compound & functional & remark & valence offset (film less substrate) [eV] & conduction offset (film less substrate) [eV] \\
\hline
hexagonal MgTe(11-20)/tetragonal CuInSe2(101) stack & r²SCAN+rVV10 with HSE06 band edges & - & -0.575 & 1.80 \\
hexagonal CuAlO2(10-10)/tetragonal Si3Ge(110) [diamond structure (100)] stack, lattice match 2 & r²SCAN+rVV10 with HSE06 band edges & - & -1.29 & 1.39 \\
tetragonal WO3(001)/cubic GaP(100) stack & r²SCAN+rVV10 with HSE06 band edges & - & -1.52 & -2.07 \\
monoclinic Cu2SiS3(010)/cubic GaSb(110) stack & r²SCAN+rVV10 with HSE06 band edges & - & -0.749 & 1.14 \\
rhombohedral Bi2Se3(0001)/orthorhombic CsS(101) stack & r²SCAN+rVV10 with HSE06 band edges & - & -0.646 & -3.13 \\
rhombohedral KNdS2(10-11)/tetragonal SnO2(100) stack & r²SCAN+rVV10 with HSE06 band edges & 4f levels left out & 2.07 & 2.29 \\
R-3m CuInO2(01-12) on I-42d AgInS2(101) & r²SCAN+rVV10 with HSE06 band edges & - & 0.0132 & 0.246 \\
orthorhombic Bi2SiO5(100)/cubic ZnSe(110) stack & r²SCAN+rVV10 with HSE06 band edges & - & -1.85 & -0.452 \\
SiC(110) (F-43m)/orthorhombic RuP2(010) stack, lattice match 4 & r²SCAN+rVV10 with HSE06 band edges & - & -0.166 & 1.01 \\
Fm-3m PbSe(110) on Pm-3m BaZrO3(110), fit 2 & r²SCAN+rVV10 with HSE06 band edges & - & 2.57 & -1.80 \\
cubic Gd2O3(110)/tetragonal CdZnTe2(112) [zincblende (110)] stack & r²SCAN+rVV10 with HSE06 band edges & 4f levels left out & -2.12 & 1.75 \\
cubic GaSb(110)/tetragonal CuInS2(110) stack & r²SCAN+rVV10 with HSE06 band edges & - & 0.801 & 0.227 \\
cubic MgS(100)/monoclinic SrBi2O4(100) stack & r²SCAN+rVV10 with HSE06 band edges & - & 0.857 & 1.16 \\
cubic FeS2(100)/cubic PbTiO3(100) stack & r²SCAN+rVV10 with HSE06 band edges & - & -0.653 & -1.12 \\
rhombohedral MnTiO3(0001)/orthorhombic OsP2(010) stack & r²SCAN+rVV10 with HSE06 band edges & - & 0.227 & 2.21 \\
rhombohedral GeSb2Te4(0001)/hexagonal BaAgSb(0001) stack & r²SCAN+rVV10 with HSE06 band edges & - & -0.955 & -1.08 \\